{"formula": "HfTaNb(11-20) surface", "sg": "P3m1", "case": "film 9.4 angstroms in thickness", "xc": "r2SCAN", "surface energy [J/m2]": 2.16}
{"formula": "CrN(110) surface", "sg": "I4/m", "case": "film 15.9 angstroms in thickness", "xc": "PBEsol", "surface energy [J/m2]": 1.44}
{"formula": "AuInSb(11-20) surface", "sg": "P3m1", "case": "film 12.2 angstroms in thickness", "xc": "r2SCAN", "surface energy [J/m2]": 0.57}
{"formula": "WPt2", "sg": "Cmcm", "case": "(001) surface, 6.8 Å film", "xc": "r²SCAN+SOC", "surface energy [J/m2]": 2.08}